trigonal antimony triiodide, on the r2SCAN+rVV10 structure | HISS | calculated minimum vertical gap between the valence and conduction bands: 2.80 eV [measured: band gap = 2.2 eV]
β-lithium gallate | PBEsol | calculated minimum vertical gap between the valence and conduction bands: 3.27 eV [measured: band gap = 5.6 eV (orthorhombic)]